## surface reaction CH3CO_ads → CH2CO_ads + H_ads on Ir(111) with 15.5 × 10¹⁴ cm⁻² of preadsorbed Zn, surface cell area 1.03 nm²
RPBE//rev-vdW-DF2 results
activation energy (E_a) relative to the adsorbed reactant state: 1.92 eV
reverse E_a relative to isolated adsorbed products: 0.51 eV
change in transition-state energy from the clean surface, with both energies relative to the gas: 2.15 eV

## RuCl(CO)2* fragmentation step giving RuCl(CO)* + CO* on an Ru(0001) slab
optB88-vdW//rev-vdW-DF2 results
remark: the same calculation in rev-vdW-DF2 missed its lab check
activation energy (E_a) relative to the adsorbed reactant state: 0.12 eV

## surface reaction NH3_ads → NH2_ads + H_ads on Mo(110) with 3.6 × 10¹⁴ cm⁻² of preadsorbed Br, surface cell area 1.12 nm²
rev-vdW-DF2 results
remark: this method missed its lab check on clean surfaces' barriers
activation energy (E_a) relative to the adsorbed reactant state: 0.72 eV
reverse E_a relative to isolated adsorbed products: 1.51 eV
change in transition-state energy from the clean surface, with both energies relative to the gas: -0.01 eV

## elementary step Co(PF3)3* → Co(PF3)2* + PF3* on CoAl(110) with mixed Al/Co termination
RPBE//rev-vdW-DF2 results
remark: the program warned about an electronic state; the barrier may be far too high, as the path may not begin at the reactant's lowest pose; only an estimate, as no saddle converged
activation energy (E_a) relative to the adsorbed reactant state: 0.46 eV

## Rh(111)-mediated conversion of the SiOC(CH3)(CHC(CH3)(O)) adsorbate to acetylacetonate and Si adspecies, acac: acetylacetonate
optB88-vdW//rev-vdW-DF2 results
remark: the same calculation in rev-vdW-DF2 missed its lab check
activation energy (E_a) relative to the adsorbed reactant state: 0.71 eV

## *Al(N(CH3)2)3Br → *Al(N(CH3)2)2Br + *N(CH3)2 on Al3Sc(111) (Al/Sc termination)
rev-vdW-DF2 results
remark: this method missed its lab check
activation energy (E_a) relative to the adsorbed reactant state: 0.63 eV

## the reaction CHCHC* → CHC* + CH* on N/Ti-terminated TiN(100)
RPBE//rev-vdW-DF2 results
activation energy (E_a) relative to the adsorbed reactant state: 1.85 eV

## the reaction Mo(NH3)Cl4* → Mo(NH2)Cl4* + H* on Mo/N-terminated β-Mo2N(001)
optB88-vdW//rev-vdW-DF2 results
remark: the same calculation in rev-vdW-DF2 missed its lab check
activation energy (E_a) relative to the adsorbed reactant state: 1.32 eV

## HCHO(ads) → CH2(ads) + O(ads) on Si-terminated tetragonal WSi2(112)
r2SCAN+rVV10//rev-vdW-DF2 results
remark: the same calculation in rev-vdW-DF2 missed its lab check; the surface itself rearranges
activation energy (E_a) relative to the adsorbed reactant state: 0.90 eV
transition-state energy relative to the gas-phase reactant: -1.20 eV

## dissociation of adsorbed Ti(CH3) into adsorbed Ti(CH2) and adsorbed H on the Si-terminated (021) surface of C49-TiSi2 (indexed with a < c < b)
r2SCAN+rVV10//rev-vdW-DF2 results
remark: the same calculation in rev-vdW-DF2 missed its lab check; the barrier may be too low, as DFT didn't follow the whole path
activation energy (E_a) relative to the adsorbed reactant state: 0.94 eV

## surface reaction SiH3N(CH3)2(ads) → SiH2N(CH3)2(ads) + H(ads) on Ni/Si-terminated NiSi(111) initially covered with CH2CHCH2 at 1.7 per nm², surface cell area 1.16 nm²
r2SCAN+rVV10//rev-vdW-DF2 results
remark: the same calculation in rev-vdW-DF2 missed its lab check on clean surfaces' barriers; an adsorbed state may be short-lived
activation energy (E_a) relative to the adsorbed reactant state: 0.06 eV

## the reaction CH3CH(CH3)O* → CH3C(CH3)O* + H* on Ni(111)
RPBE//rev-vdW-DF2 results
activation energy (E_a) relative to the adsorbed reactant state: 1.05 eV

## AlH2(acac)* → AlH2* + acac* on Cu(111), acac: acetylacetonate
rev-vdW-DF2 results
remark: this method missed its lab check; only an estimate, as no saddle converged; further bonds break past the saddle
activation energy (E_a) relative to the adsorbed reactant state: 1.99 eV
transition-state energy relative to the gas-phase reactant: 0.59 eV

## SiHN(C(CH3)(NCH(CH3)2))(CH(CH3)2)* → SiN(C(CH3)(NCH(CH3)2))(CH(CH3)2)* + H* on the Ni-terminated δ-Ni2Si(100) surface (axes b < a < c)
rev-vdW-DF2 results
remark: this method missed its lab check; the surface itself rearranges
activation energy (E_a) relative to the adsorbed reactant state: 0.09 eV